Simulation summary

trigonal ZrSeS [No. 156], holes / HSE06 + SOC / maximum S²σ/τ at 300 K for abs(S) ≥ 100 μV/K 8.4 ×10¹⁰ W/(m K² s)
Sr3BN3 [P4/mmm], electrons / HSE06 + SOC / maximum PF/τ at 300 K 2.5 ×10¹⁰ W/(m K² s) / maximum PF/τ at 600 K 6.9 ×10¹⁰ W/(m K² s) / maximum PF/τ at 900 K 13 ×10¹⁰ W/(m K² s)
triclinic Be2(BO3)(OH)·H2O [No. 1], conduction electrons / HSE06 + SOC / maximum PF/τ at 300 K 3.1 ×10¹⁰ W/(m K² s) / maximum PF/τ at 600 K 8.6 ×10¹⁰ W/(m K² s) / maximum PF/τ at 900 K 16 ×10¹⁰ W/(m K² s)
monoclinic ordered Mg0.5Zn0.5S [No. 8], conduction electrons / HSE06 + SOC / maximum PF/τ at 300 K 2.0 ×10¹⁰ W/(m K² s) / maximum PF/τ at 600 K 5.5 ×10¹⁰ W/(m K² s) / maximum PF/τ at 900 K 9.9 ×10¹⁰ W/(m K² s)
rhombohedral InGaAsP [No. 160], conduction electrons / r2SCAN + SOC (remark: The undoped crystal's own electrons and holes change the coefficient by 10 μV/K or more up to 10¹⁸ per cm³ at 600 K and up to 10¹⁹ at 900 K, and the second set's often at heavier doping and lower temperature too. Those values hang on the gap, and on giving electrons and holes the same relaxation time. r2SCAN usually makes a gap too narrow. HSE06 gives these bands a gap of 0.61 eV) / maximum PF/τ at 300 K 2.0 ×10¹⁰ W/(m K² s) / maximum PF/τ at 600 K 7.7 ×10¹⁰ W/(m K² s) / maximum PF/τ at 900 K 18 ×10¹⁰ W/(m K² s)
monoclinic KV3O8 [No. 11], holes / r2SCAN + SOC (remark: The holes are so heavy that they may hop rather than move in bands, which the calculation assumes) / maximum PF/τ at 300 K 8.8 ×10¹⁰ W/(m K² s) / maximum PF/τ at 600 K 12 ×10¹⁰ W/(m K² s) / maximum PF/τ at 900 K 14 ×10¹⁰ W/(m K² s)
monoclinic BaZnAs2O7 [No. 14], conduction electrons / r2SCAN + SOC / maximum PF/τ at 300 K 2.8 ×10¹⁰ W/(m K² s) / maximum PF/τ at 600 K 7.7 ×10¹⁰ W/(m K² s) / maximum PF/τ at 900 K 14 ×10¹⁰ W/(m K² s)
B1 ZnO, conduction electrons / HSE06 + SOC / maximum PF/τ at 300 K 2.0 ×10¹⁰ W/(m K² s) / maximum PF/τ at 600 K 5.5 ×10¹⁰ W/(m K² s) / maximum PF/τ at 900 K 10 ×10¹⁰ W/(m K² s)